Calculated properties

According to DFT-r2SCAN, Ti5TaAlSnO in Pmn21 (species: O2) has an energy released on O2 uptake of 11.00 eV per molecule and an O2 mass uptake (step 1) of 1.2 %.